DFT results

free-standing (001) slab of tetragonal (P42/nmc) ZrO2 with 4 cation layers, bare slab, lateral cell dimensions optimized, areas based on the original cut, indices in the 3.6 × 3.6 × 5.2 Å basis by r2SCAN+rVV10 (remark: not checked against measurements; the film left that phase as it relaxed, and what it became depends on the search) => mean cation q_Bader (cation layer 1 from the surface, two-face average) 2.62 e, mean cation q_Bader (cation layer 2 from the surface, two-face average) 2.66 e